crystal & space group & functional & polycrystalline longitudinal sound velocity [km/s] & shear-wave speed in the polycrystal [km/s] & θ$_{D}$ from the elastic constants C$_{ij}$ [K] \\
\hline
AlGe$_{2}$Si$_{2}$As & Pmn2$_{1}$, #31 & r²SCAN+rVV10, from the elastic constants & 6.37 & 3.80 & 447 \\
Rb4SnO4 & P212121 & r²SCAN, from the elastic constants & 3.25 & 1.68 & 197 \\
GaGe$_{2}$Si$_{4}$As & R3m, #160 & r²SCAN, from the elastic constants & 6.49 & 3.94 & 465 \\
HfSnO4 & Cmmm & r²SCAN, from the elastic constants & 6.62 & 3.58 & 502 \\
Mo$_{2}$O$_{3}$(PO$_{4}$)$_{2}$ & Fmm2, #42 & r²SCAN, from the elastic constants & 6.33 & 2.89 & 369 \\
tetragonal yttrium phosphate & - & r²SCAN, from the elastic constants & 7.46 & 3.92 & 555 \\
AgScS$_{2}$ & P3m1, #156 & r²SCAN+rVV10, from the elastic constants & 4.80 & 1.99 & 234 \\
antifluorite K2O & Fm-3m & r²SCAN, from the elastic constants & 4.64 & 2.47 & 289 \\